Simulation summary

We ran PBEsol+DMFT on a thin (110)-oriented layer of intermetallic HfTiCu (about 11 Å thick) and found that its calculated electronic band gap is 0.0 eV.